formula & case & method & mean in-plane Young's modulus of the sheet [N/m] \\
\hline
S1 Se1 Ta1 & free-standing 2D crystal & PET-OMAD-S (machine-learned potential) & 76.33 \\
BiSbSeTe2 & sheet & MACE-MPA-0 (machine-learned potential) & 45.69 \\